Computed values

extra O atom at an interstitial site near the amorphous HfO2/amorphous InGa3Zn2O8 interface, 0.1 Å into the amorphous HfO2 from interface 2, bonded to 1 Hf + 2 O at charge +2, bonded to 2 Hf + 1 In at charge -2; TASK (remark: one site in one model; one charge is only metastable; the glass itself may hold the carrier; the same calculation in HSE06 missed its lab check); E_t − E_v (+2/+1), a-InGa3Zn2O8: -0.82 eV; E_t − E_v (+1/0), a-InGa3Zn2O8: -0.45 eV
C on O's site near the interface of amorphous Al2O3 on amorphous InGa3Zn2O8, 1.0 Å into the amorphous InGa3Zn2O8 from interface 1; r2SCAN meta-GGA (remark: one site in one model; one charge is only metastable; the glass itself may hold the carrier; includes a wider rearrangement of the stack; the same calculation in HSE06 missed its lab check); E_t − E_v (+3/+2), a-InGa3Zn2O8: 1.89 eV; E_t − E_v (+2/+1), a-InGa3Zn2O8: 1.81 eV; E_t − E_v (+1/0), a-InGa3Zn2O8: 1.97 eV; E_t − E_v (0/-1), a-InGa3Zn2O8: 2.58 eV; E_t − E_v (0/-2), a-InGa3Zn2O8: 2.27 eV